First-principles data

bare W(110) surface, reaction SiH2Cl2 → SiH2Cl* + Cl* (dissociative adsorption), surface supercell of 1.13 nm²
functional: r2SCAN+rVV10
remark: not checked against measurements
adsorption energy before reaction (negative if bound): -3.14 eV
reaction energy (from the separated reactants to the product): -3.97 eV

Si<sub>3</sub>N<sub>4</sub>(0001) (β phase) covered by NH<sub>2</sub> at 6.0 per nm² and NH at 6.0 per nm², etch step (*N)2(*NH)Si(NH2) + HF(g) → (*N)(*NH)SiF(NH2) + *NH (HF breaking the Si-N back bond (to *N)), cell area 1.50 nm²
functional: ωB97M-V//r2SCAN+rVV10 with a CCSD(T) cluster correction
remark: not checked against measurements
adsorption energy before reaction (negative if bound): -0.64 eV

(100) germanium with a 2×1 dimer reconstruction and every dimer atom singly Cl-terminated, etch step (*Ge)2(*GeCl)GeCl + H2O(g) → (*Ge)2(*GeCl)Ge(OH) + HCl(g) (H2O replacing Cl), in-plane cell area of 1.28 nm²
functional: HSE06-D3(BJ)//r2SCAN+rVV10
remark: not checked against measurements
adsorption energy before reaction (negative if bound): -0.50 eV
reaction energy (from the separated reactants to the separated products): 0.65 eV
reaction energy (from the separated reactants to the adsorbed products, before desorption): 0.37 eV
desorption energy of the gaseous product: 0.28 eV

H-saturated 4H-SiC(000-1) with single-bilayer steps, reaction NH3(g) + H* → NH2* + H2(g) (exchange with a surface group; the two bonds swap partners) at a surface Si atom at a step's edge, surface supercell of 2.62 nm²
functional: r2SCAN+rVV10
remark: not checked against measurements
adsorption energy before reaction (negative if bound): -0.21 eV
reaction energy (from the separated reactants to the separated products): -0.38 eV
reaction energy (from the separated reactants to the adsorbed products, before desorption): -0.43 eV
desorption energy of the gaseous product: 0.05 eV

α-Al<sub>2</sub>O<sub>3</sub>(0001), hydroxylated, 15.3 bridging OH groups/nm², reaction O-H* + SiH2(NHtBu)2 → O-SiH2(NHtBu)* + tBuNH2 (first ligand exchange), surface supercell of 1.37 nm²
functional: HSE06-D3(BJ)//r2SCAN+rVV10
remark: not checked against measurements
adsorption energy before reaction (negative if bound): -1.21 eV
reaction energy (from the separated reactants to the separated products): -0.82 eV
reaction energy (from the separated reactants to the separated products, at the best site found): -1.17 eV
reaction energy (from the separated reactants to the adsorbed products, before desorption): -1.50 eV
desorption energy of the gaseous product: 0.67 eV

Si(100)-(2×1) surface with every surface dimer terminated by one Cl per atom, etch step (*Si)2(*SiCl)Si• + CH3Cl(g) → (*Si)2(*SiCl)SiCl + CH3(g) (the dangling bond taking Cl from CH3Cl), cell area 1.18 nm²
functional: HSE06-D3(BJ)//r2SCAN+rVV10
remark: not checked against measurements
adsorption energy before reaction (negative if bound): -0.31 eV
reaction energy (from the separated reactants to the separated products): -0.42 eV
reaction energy (from the separated reactants to the adsorbed products, before desorption): -0.55 eV
desorption energy of the gaseous product: 0.12 eV

LaF<sub>3</sub>(0001), ligand transfer F* + TiCl4 → Cl* + TiFCl3, which hands Cl to a top La atom (originally bonded to 9 F), cell area 1.33 nm²
functional: rev-vdW-DF2//r2SCAN+rVV10
remark: not checked against measurements
adsorption energy before reaction (negative if bound): -0.99 eV

H-covered GaP(001)-2×2, reaction InCH3(g) + H* → InH(CH3)* (insertion in a surface bond) at a surface P atom, one H adsorbed on each dimer, 1.18 nm² slab cell
functional: RPBE//r2SCAN+rVV10
remark: not checked against measurements
adsorption energy before reaction (negative if bound): 0.16 eV
reaction energy (from the separated reactants to the product): -0.49 eV

amorphous InGaZnO<sub>4</sub> with 6.9×10¹⁴ OH/cm², reaction O-H* + In(acac)3 → O-In(acac)2* + Hacac (first ligand exchange), surface supercell of 1.16 nm²
functional: HSE06-D3(BJ)//r2SCAN+rVV10
remark: not checked against measurements; one patch of a glass that a learned potential made
adsorption energy before reaction (negative if bound): -1.94 eV
reaction energy (from the separated reactants to the separated products): -1.20 eV
reaction energy (from the separated reactants to the adsorbed products, before desorption): -1.25 eV
desorption energy of the gaseous product: 0.04 eV

amorphous SiO<sub>2</sub> with 4.1×10¹⁴ OH/cm², reaction O-H* + Si2H6 → O-SiH3* + SiH4 (first ligand exchange), surface supercell of 1.45 nm²
functional: rev-vdW-DF2//r2SCAN+rVV10
remark: not checked against measurements; one patch of a glass that a learned potential made
adsorption energy before reaction (negative if bound): -0.52 eV
reaction energy (from the separated reactants to the separated products): -1.02 eV
reaction energy (from the separated reactants to the adsorbed products, before desorption): -1.32 eV
desorption energy of the gaseous product: 0.30 eV

amorphous AlOF model, ligand transfer F* + TiCl4 → Cl* + TiFCl3, which hands Cl to a top Al atom (originally bonded to 4 F and 2 O), cell area 1.39 nm²
functional: rev-vdW-DF2//r2SCAN+rVV10
remark: not checked against measurements; one site of one small amorphous model; the starting site has a lower form
adsorption energy before reaction (negative if bound): -1.24 eV
reaction energy (from the separated reactants to the adsorbed products, before desorption): -0.22 eV
reaction energy (from the separated reactants to the separated products, in the surface's lowest form found): 0.11 eV

Cl-covered Si0.5Ge0.5(001)-2×1, strained to the lattice of Si (−2.0%), reaction H(g) + Cl* → HCl(g) (abstraction by a radical) at a surface Si atom, 2.36 nm² cell
functional: HSE06-D3(BJ)//r2SCAN+rVV10 with a CCSD(T) cluster correction
remark: not checked against measurements; one random arrangement of the alloy
adsorption energy before reaction (negative if bound): 0.00 eV
reaction energy (from the separated reactants to the separated products): -0.36 eV
reaction energy (from the separated reactants to the adsorbed products, before desorption): -0.61 eV
desorption energy of the gaseous product: 0.25 eV

bare monoclinic HfO2(001), etch step Cl2(g) → Cl (on 1 Hf and 1 O) + Cl (on 2 Hf) (Cl2 breaking its Cl-Cl bond), 1.06 nm² cell
functional: r2SCAN+rVV10
remark: not checked against measurements; the surface is metastable, as it has a lower form
adsorption energy before reaction (negative if bound): -0.81 eV
reaction energy (from the separated reactants to the product): -1.99 eV

bare MgO(100), ligand transfer O* + SF4 → O-SF3* + F*, which hands F to a top Mg atom (originally bonded to 5 O), 1.41 nm² cell
functional: RPBE//r2SCAN+rVV10
remark: not checked against measurements
adsorption energy before reaction (negative if bound): -0.37 eV
reaction energy (from the separated reactants to the product): -0.09 eV
reaction energy (from the separated reactants to the product, at the best site found): -0.27 eV

bare GaN(10-10), reaction SiMe3(NMe2) → SiMe3* + NMe2* (dissociative adsorption), 0.99 nm² cell
functional: HSE06-D3(BJ)//r2SCAN+rVV10
remark: not checked against measurements
adsorption energy before reaction (negative if bound): -1.85 eV
reaction energy (from the separated reactants to the product): -2.45 eV

clean GaAs (110) facet, reaction SiH4(g) → SiH3* + H* (dissociative adsorption; SiH3 goes to the As atom and H to the Ga atom) at two bonded surface atoms (bare Ga and bare As), surface supercell of 1.35 nm²
functional: RPBE//r2SCAN+rVV10
remark: not checked against measurements
adsorption energy before reaction (negative if bound): 0.14 eV
reaction energy (from the separated reactants to the product): 0.04 eV

Cl-covered pseudomorphic Si<sub>0.75</sub>Ge<sub>0.25</sub>(001)-2×1 with the in-plane lattice of Si, film strain −1.0%, reaction SiH4(g) + Cl* → H* + SiH3Cl(g) (exchange with a surface group; the two bonds swap partners) at a surface Si atom, surface supercell of 2.36 nm²
functional: ωB97M-V//r2SCAN+rVV10
remark: not checked against measurements; one random arrangement of the alloy
adsorption energy before reaction (negative if bound): -0.15 eV
reaction energy (from the separated reactants to the separated products): -0.02 eV
reaction energy (from the separated reactants to the adsorbed products, before desorption): -0.13 eV

(100) crystal plane of beta-phase ZrF<sub>4</sub>, as a surface, ligand transfer F* + Sn(acac)2 → acac* + SnF(acac), which hands acac to a top Zr atom (originally bonded to 6 F), cell area 1.54 nm²
functional: RPBE//r2SCAN+rVV10
remark: not checked against measurements
adsorption energy before reaction (negative if bound): 0.00 eV
reaction energy (from the separated reactants to the separated products): -0.48 eV
reaction energy (from the separated reactants to the adsorbed products, before desorption): -0.33 eV
desorption energy of the gaseous product: -0.15 eV
reaction energy (from the separated reactants to the separated products, in the surface's lowest form found): -0.54 eV

bare anatase TiO<sub>2</sub>(101), etch step *TiCl3 + HCl(g) → *TiCl3-Cl + H (on 1 O) (HCl splitting its H-Cl bond; once the site has reacted with 3 HCl), cell area 1.16 nm²
functional: rev-vdW-DF2//r2SCAN+rVV10
remark: not checked against measurements
adsorption energy before reaction (negative if bound): -0.56 eV

otherwise H-covered Si(001)-2×1, with one Sn atom in the nearest like top site that isn't bonded to the site, reaction SiH2Cl2(g) → SiH2Cl* + Cl* (dissociative adsorption) at the two atoms of one dimer (bare Si and bare Si), 2.36 nm² cell
functional: r2SCAN+rVV10
remark: not checked against measurements
adsorption energy before reaction (negative if bound): -0.40 eV
reaction energy (from the separated reactants to the product): -2.42 eV

fluorinated (110) surface of rutile SnO<sub>2</sub> bearing 9.3 F atoms per nm², ligand transfer F* + BCl3 → Cl* + BFCl2, which hands Cl to a top Sn atom (originally bonded to 5 O and 1 F), cell area 1.29 nm²
functional: RPBE//r2SCAN+rVV10
remark: not checked against measurements; sensitive to the slab's thickness
adsorption energy before reaction (negative if bound): 0.24 eV
reaction energy (from the separated reactants to the separated products): -0.62 eV
reaction energy (from the separated reactants to the adsorbed products, before desorption): -0.47 eV
desorption energy of the gaseous product: -0.14 eV

hydroxylated m-ZrO<sub>2</sub>(-111) (4.5 bridging OH nm⁻²), reaction O-H* + BCl3 → O-BCl2* + HCl (first ligand exchange), surface supercell of 1.33 nm²
functional: r2SCAN+rVV10
remark: not checked against measurements
adsorption energy before reaction (negative if bound): -2.32 eV
reaction energy (from the separated reactants to the separated products, at the best site found): -2.38 eV